Simulation summary

Crystal; Space group; Method; Result
KMo2O8Tm; No. 60; a photodiode's simulation (drift-diffusion, with HSE06's gap and AMSET on r2SCAN's bands); "PD bandwidth 0.29 GHz; bandwidth-efficiency product 0.29 GHz; saturation photocurrent per unit area 37.0 A/cm²; QE at 213 nm 100 %"
La2O2(O2); P-1; HSE; theoretical band gap 5.3 eV
CsPbSb; No. 156; r²SCAN; "rigidity modulus 10 GPa; Young's modulus 25 GPa"
alpha-B2O3; No. 152; phonons at Γ and the response to a field (r2SCAN); "low-frequency dielectric constant used as input to AMSET 4.9; effective polar phonon frequency in energy units 74 meV"